DFT results

Hg4SrAs2 [R-3m] by mBEEF -> volume per atom 25.3 Å³/atom